First-principles data

[DFT-r2SCAN] ZnIn2SiN4 (P21): theoretical density = 6.17 g/cm^3, formation energy ΔEcp relative to the most competing phases = 84 meV per atom, cohesive energy = 4.21 eV per atom
[DFT-r2SCAN] BaCu3Ga5 (#191): ΔEf = -0.2 eV per atom
[r2SCAN+rVV10] La4Tc3O10(OH)4 (C2): mean atomic volume = 12 Å3/atom
[r2SCAN+rVV10] PmTaBr8 (#13) (remark: 4f levels left out): computed band gap Eg = 1.8 eV
[r2SCAN+rVV10] Pt3GeSe5 (#166): theoretical density = 9.47 g/cm^3, formation energy ΔEcp relative to the most competing phases = 128 meV per atom, cohesive energy = 4.37 eV per atom, density of states at the Fermi level = 0.49 per eV per atom
[DFT-r2SCAN] ScSiO2N (Pna21): incompressibility = 170 GPa
[r2SCAN+rVV10] CuAu5Se3 (Pnma): theoretical density = 11.13 g/cm^3, formation energy ΔEcp relative to the most competing phases = 35 meV per atom, cohesive energy = 3.52 eV per atom
[DFT-r2SCAN] RbN (#141): theoretical density = 2.32 g/cm^3, formation energy ΔEcp relative to the most competing phases = 54 meV per atom, cohesive energy = 2.86 eV per atom, density of states at the Fermi level = 0.45 per eV per atom